{"formula": "clean TiN(100)", "case": "MoO2Cl2 adsorbed on a full inhibitor layer of methanethiol (bound by MeSH → CH3S* + ½ H2; 6.2 per nm²), 1.78 nm² cell, gas at 10 Pa", "xc": "transition-state theory on optB88-vdW//r2SCAN+rVV10", "remark": "not checked against measurements; it binds more strongly between the inhibitors; its electronic state is in doubt; rates may be too high at low temperature; with estimated vibrations", "log10 of the equilibrium fractional coverage by the intact molecule, ignoring reactions (400 °C)": -8.8}
{"formula": "surface-hydroxylated (-111)-oriented monoclinic HfO2 carrying 2.3 terminally bound and 2.3 bridged OH per nm²", "case": "MoO2Cl2 adsorbed on a full inhibitor layer of butanethiol (bound by BuSH + OH* → C4H9S* + H2O; 3.8 per nm²), 1.31 nm² cell", "xc": "transition-state theory on ωB97M-V//r2SCAN+rVV10", "remark": "not checked against measurements; with estimated vibrations", "Arrhenius activation energy of molecular desorption (400 °C) [eV]": 1.09, "log10 of the rate constant of molecular desorption in s⁻¹ (250 °C)": 6.6, "log10 of the rate constant of molecular desorption in s⁻¹ (400 °C)": 8.9, "log10 of the rate constant of molecular desorption in s⁻¹ (550 °C)": 10.4}
{"formula": "W (110), bare", "case": "reaction C6H9* + H2O → BuCCH + OH* at a full inhibitor layer of 1-hexyne (bound by BuCCH → C6H9* + ½ H2; 5.4 per nm²), 1.48 nm² cell, gas at 10 Pa", "xc": "transition-state theory on r2SCAN+rVV10", "remark": "this method missed its lab check on layers' densities and losses; with estimated vibrations", "log10 of the prefactor of the reaction from the adsorbed state in s⁻¹ (250 °C)": 10.9, "log10 of the rate constant of the reaction from the adsorbed state in s⁻¹ (250 °C)": 8.2}
{"formula": "α-cristobalite SiO2(101) surface with a single-silanol density of 4.9 nm⁻²", "case": "reaction O-H* + MoCl5 → O-MoCl4* + HCl at a full inhibitor layer of (dimethylamino)trimethylsilane (bound by SiMe3(NMe2) + H* → SiC3H9* + C2H7N; 2.5 per nm²), 1.63 nm² cell, gas at 10 Pa", "xc": "transition-state theory on rev-vdW-DF2//r2SCAN+rVV10", "remark": "not checked against measurements; with estimated vibrations", "log10 of the net rate per site in s⁻¹, ignoring competing reactions (250 °C)": -16.9, "log10 of the net rate per site in s⁻¹, ignoring competing reactions (400 °C)": -13.6, "log10 of the net rate per site in s⁻¹, ignoring competing reactions (550 °C)": -11.4}